Calculated properties

Within the study of adsorption in HSE06+D4 (starting from r2SCAN's structures), a (310)-oriented surface of orthorhombic Bi2SiO5 (Cmc21) is found to have a ΔE_ads(CO) at the HSE06-D4 level of -0.26 eV. A (0001)-oriented surface of NaCuTe (P63/mmc) was studied in the study of adsorption in HSE06+D4 (starting from r2SCAN's structures), where its ΔE_ads(CO) at the HSE06-D4 level equals -0.47 eV. A (100)-oriented surface of Co2Cr3O12 (Pbcn) was studied in the study of adsorption in HSE06+D4 (starting from r2SCAN's structures), where its ΔE_ads(CO) at the HSE06-D4 level equals -1.30 eV, its ΔE_ads(H2O) at the HSE06-D4 level equals -1.44 eV and its E_ads(CO) − E_ads(H2O) (HSE06+D4) equals 0.14 eV. Within the study of adsorption in HSE06+D4 (starting from r2SCAN+rVV10's structures), the (110) surface of BeTe (F-43m) (slab: large) is found to have a ΔE_ads(CO) at the HSE06-D4 level of -0.90 eV. Within the study of adsorption in HSE06+D4 (starting from r2SCAN+rVV10's structures), the (10-1) surface of La4Pd2ThTe8 (P2) is found to have a ΔE_ads(CO) at the HSE06-D4 level of -1.18 eV. The (001) surface of Ta3Ru12Ga10Ge (Amm2) was studied in the study of adsorption in HSE06+D4 (starting from r2SCAN's structures) (remark: on one of two sides that nearly tie), where its ΔE_ads(CO) at the HSE06-D4 level equals -0.42 eV and its hydrogen adsorption energy minus CO adsorption energy from HSE06 with the D4 dispersion correction equals -0.20 eV.